Computed values

baddeleyite-type hafnia, Li<sub>i</sub>–Sr<sub>Hf</sub> by HSE (remark: the host may rearrange around Sr_Hf(0)) => binding energy (neutral defects, positive means attraction) 4.54 eV